DFT results

Ga substituting for Ge (6-fold site) in Sn2Ge3SiN8 [Cm] (1 in 6) was studied in DFT (PBEsol), where its a-axis lattice constant equals 10.34 Å, its lattice parameter b equals 5.935 Å, its cell parameter along the c axis equals 6.019 Å, its average distance from the dopant site to its 6 nearest neighbors equals 2.062 Å and its volume change per atom equals 0.411 %.

C incorporated on the Si sublattice (C_{Si}) in rhombohedral silicon(IV) oxide [R32] (1 in 9) was studied in DFT (PBE), where its a-axis lattice constant equals 7.837 Å, its cell parameter along the c axis equals 7.657 Å, its average distance from the dopant site to its 4 nearest neighbors equals 1.399 Å and its volume change per atom equals -7.176 %.

Within DFT (PBEsol), monoclinic ordered Zr0.5Ti0.5Si [P2_1/m] is found to have an a-axis lattice constant of 5.141 Å, a lattice parameter b of 3.696 Å, a cell parameter along the c axis of 6.736 Å, a density of 5.068 g/cm³, a mean nearest-neighbour distance of 2.530 Å and a β (conventional cell) of 91.27 °.

Within DFT (PBE), trigonal Hf5NbCN5 [P3m1] is found to have an a-axis lattice constant of 3.219 Å and a cell parameter along the c axis of 15.71 Å.